Computed values

We ran PBEsol on Pr2ZrO2 (#139) and found that its mean Pr-site bond distance (CN = 4) is 2.277 angstrom.